DFT results

formula  space group  system  method  remark  result
borophosphosilicate glass (BPSG) with 3 B and 2 P atoms per 14 Si atoms (Si28B6P4O75 cell)  -  reaction B-O + H2O → B-OH + H-O of one molecule with one B-O bond, at one 1.38 Å bond picked as typical, with the attacked B bonded to 3 O, and the leaving O to 1 B and 1 P at an angle of 142° to the bond  r²SCAN+rVV10  this method missed its lab check on reaction energies; the glass is a bond-switching model  energy of reaction from the separated gas molecule and glass, negative when energetically favored -0.40 eV
zincblende BN  -  carbon-for-nitrogen substitution (C_N), charge 0, spin 1/2, about C3v symmetry, nucleus: B with 1 C at 1.56 Å and 3 N at 1.56 to 1.59 Å, 1.56 Å from the atom with the most spin, mean of 3 alike  HSE06 hybrid DFT  in a test radical the isotropic part was over 25% off the all-electron value  principal ¹¹B hyperfine coupling constant of smallest magnitude -3.64 MHz; principal ¹¹B hyperfine coupling constant with the second-largest absolute value -11.4 MHz; largest-magnitude principal value of A(¹¹B) -12.3 MHz; core spin-polarisation contribution to the ¹¹B Fermi contact term -0.02 MHz
the reaction N2* → 2 N* on Mo(110)  -  -  r²SCAN+rVV10//rev-vdW-DF2  not checked against measurements  energy change of the surface reaction, each species adsorbed on its own -2.10 eV
tetragonal GeSi3  P-4m2  potassium-for-germanium substitution (K_Ge), an ordered alloy  HSE06 hybrid DFT  a charge may not be stable; this method missed its lab check  trap level E_t − E_v (1+/0) 0.39 eV; donor ionization energy (1+/0) 0.53 eV; acceptor ionization energy (0/1−) 0.57 eV; trap depth E_c − E_t (0/1−) 0.35 eV
MoO2Cl2 adsorbed on hydroxylated rutile SnO2(110), with 4.7 terminal OH and 4.7 bridging OH per nm²  -  coverage 0.78 per nm², intact  r²SCAN+rVV10  not checked against measurements; depends on the slab's thickness  E_ads (negative for stable adsorption) -1.00 eV
2H-MoS2  P6_3/mmc  beryllium-for-molybdenum substitution (Be_Mo)  DD-RSH-CAM  a charge may not be stable; a further charge may be stable  lowest charge state that is stable -2 e
the gas-phase protolysis Al(CH3)3 + (CH3)3CNH2 → Al((CH3)3CNH)(CH3)2 + CH4  -  -  r²SCAN-D4//ωB97X-D3(BJ)  the same calculation in ωB97M-V missed its lab check on activation energies  activation enthalpy at 298 K relative to the separated reactants on the singlet surface -5.7 kJ mol⁻¹
gaseous Zn(GeH3)Cl  -  name: chloro(germyl)zinc  binary-encounter-Bethe (BEB) theory on Hartree-Fock orbitals with an ωB97M-V threshold  not checked against measurements  Maxwellian-averaged ionization rate coefficient at an electron temperature of 2 eV 2.5e-16 m³/s; Maxwellian-averaged ionization rate coefficient at an electron temperature of 3 eV 2.3e-15 m³/s; Maxwellian-averaged ionization rate coefficient at an electron temperature of 5 eV 1.5e-14 m³/s; Maxwellian-averaged ionization rate coefficient at an electron temperature of 10 eV 7.8e-14 m³/s
Si dangling bond (backed by two Si and one O) near the interface of SiO2 on Si(001) (model 3)  -  0.7 Å into the Si from interface 2, total charge 0, reaction: Si• + HF → Si-F + H  r2SCAN meta-GGA  one path at one site in one model; the released atom ends up bonded, not free; not checked against measurements  total-energy change from initial to final state -0.92 eV
gas-phase dissociation AlMe2(OtBu)⁺ → AlMe(OtBu) + CH3⁺  -  -  ωB97M-V//ωB97X-D3(BJ)  not checked against measurements  energy of dissociation at 0 K 4.47 eV
β-Si3N4  -  antimony-for-nitrogen substitution (Sb_N), charge -2, on the N site with 3 Si at 1.73 to 1.74 Å, atom: Si with 2 N at 1.74 to 1.80 Å, 1 Sb at 2.37 Å and 1 Si at 2.43 Å, 1.6 Å from the defect  HSE06 ΔSCF on r²SCAN geometries  such values missed their lab check; the frozen core may make Si's shifts 10 to 20% too large  binding-energy shift of the Si 2p photoemission peak from its position in the defect-free material -3.47 eV
Al,Ge-codoped t-HfO2 (P42/nmc) with 12.5% Al and 6.25% Ge on the cation sublattice and 3.12% of O sites vacant for charge compensation  -  stress-free, one quasi-random Hf26Al4Ge2O62 cell  HSE06 hybrid DFT  not checked against measurements; the tetragonal cell is distorted, and is tetragonal only on average  computed energy band gap (counting any defect levels) 5.82 eV
hexagonal PdBi  P6_3/mmc  -  RPBE + Boltzmann transport with electron-phonon scattering  the same calculation in r2SCAN missed its lab check on Hall coefficients for a constant mean free path  low-field ordinary Hall constant at 295 K for a field applied along the a direction (positive if hole-like) -1.10 ×10⁻¹⁰ m³/C; 295 K low-field ordinary Hall coefficient (B along c, electrons negative, holes positive) -2.03 ×10⁻¹⁰ m³/C; directional mean of the ordinary Hall coefficient for ω_cτ ≪ 1 at 295 K (R_H < 0 for electrons) -1.41 ×10⁻¹⁰ m³/C; Hall mobility μ_H limited by electron-phonon scattering (T = 295 K, from orientationally averaged quantities) 11 cm²/Vs
I-loss channel forming CF⁻ in DEA to gaseous CFI  -  -  B2GP-PLYP-D3(BJ)//ωB97X-D3(BJ)  not checked against measurements  thermochemical threshold at 0 K 1.39 eV
a free-standing (101) film of 8 cation layers cut from polar orthorhombic (Pca21) ZrO2  -  polar axis c, with 3 × (O replaced by 2 F) on each face per 37 Å² cell  PBEsol on r²SCAN+rVV10 geometries  not checked against measurements; includes the effect of the field from its faces' net charge; it may have no barrier to the lower form; only metastable  slab excess energy over the bulk crystal and isolated HF and H2O at 0 K, divided by the combined area of both faces -0.711 J m-2; E_rel w.r.t. bulk monoclinic P21/c, HF(g) and H2O(g) at 0 K -153.5 meV per cation; energy of the exchange reaction between the bare film and HF, evolving H2O, per O replaced by 2 F (negative if exothermic) -1.925 eV
the reaction NH3* → NH2* + H* on Rh(111) precovered with 7.9 NH per nm²  -  1.01 nm² cell  r²SCAN+rVV10//rev-vdW-DF2  the same calculation in rev-vdW-DF2 missed its lab check on clean surfaces' barriers; the layer rearranges into a higher form than its reference, and a lower one may exist; the slab's lower magnetic state isn't used; it binds differently on the clean surface  E_TS(covered) − E_TS(clean), both relative to the gas phase 0.66 eV
orthorhombic NaAuIn2  Cmcm  r2SCAN structure, axes a < c < b  PBEsol + Boltzmann transport with a constant relaxation time  the same calculation in r2SCAN missed its lab check on Hall coefficients for a constant mean free path; the mean Hall coefficient's sign depends on the scattering that is assumed  low-field ordinary Hall constant at 295 K for a field applied along the a direction (positive if hole-like) -1.81 ×10⁻¹⁰ m³/C; ordinary R_H at 295 K (H ∥ b, low-field limit, negative if electron-like) 0.161 ×10⁻¹⁰ m³/C; 295 K low-field ordinary Hall coefficient (B along c, electrons negative, holes positive) 2.51 ×10⁻¹⁰ m³/C; directional mean of the ordinary Hall coefficient for ω_cτ ≪ 1 at 295 K (R_H < 0 for electrons) 0.288 ×10⁻¹⁰ m³/C
gaseous GeCl(OEt)⁻  -  doublet, anion of: chloro(ethoxo)germanium  ωB97X-D3(BJ)  -  ZPE 1.920 eV
gas-phase dissociation InH2Et → InHEt + H  -  -  B2GP-PLYP-D3(BJ)//ωB97X-D3(BJ)  not checked against measurements  ΔE_diss(0 K) 2.91 eV
InGaZnO4 (amorphous, quench rate = 3 K/ps)  -  Ga atom (bonded to 4 O; 3.10 Å from the defect) at an O vacancy holding one H (charge +1; as H on metal; the missing O was bonded to 1 In, 1 Ga and 2 Zn; nearest metals Zn at 1.8 Å, In at 2.2 Å, Zn at 2.3 Å, Zn at 3.0 Å and Ga at 3.1 Å)  HSE06 on r²SCAN geometries  such values missed their lab check; a learned potential made the glass  C_Q(⁷¹Ga) -21.9 MHz
CH3C(O)CC(CH)O* → CH2C(O)CC(CH)O* + H* on Ir(211)  -  -  optB88-vdW//rev-vdW-DF2  not checked against measurements  energy change of the surface reaction, each species adsorbed on its own -0.41 eV
reaction Ru(CH3)Cp(CO)2(g) + (CH3)3CNH2(g) → Ru(s) + 9/2 C2H4(g) + HCN(g) + 2 CO(g)  -  -  RPBE//rev-vdW-DF2  this method missed its lab check, putting depositions too far uphill  ΔE_elec of reaction 4.99 eV; free energy of reaction, ΔG_r, at 200 °C and a partial pressure of 1 bar for each gas 0.38 eV; free energy of reaction, ΔG_r, at 300 °C and a partial pressure of 1 bar for each gas -0.48 eV; free energy of reaction, ΔG_r, at 400 °C and a partial pressure of 1 bar for each gas -1.32 eV
aluminum vacancy at the aluminum/lithium-terminated (111) face of Al3Li in the L12 structure  -  top atoms shifted to the lowest form found in the cut's own cell  GGA-PBEsol  not checked against measurements; its lowest form is Al vacancy plus Li on Al's site plus Al on Li's site; a lower form of the defect may exist; this form of the face wouldn't be stable in equilibrium  effective formation energy (stoichiometric bulk reference, 300 °C) 0.34 eV
gas-phase dissociative ionization e⁻ + Mg(EtCp)2 → Mg(EtCp)⁺ + EtCp + 2 e⁻  -  -  PBE0-D3(BJ)//ωB97X-D3(BJ)  not checked against measurements  thermochemical threshold at 0 K 9.73 eV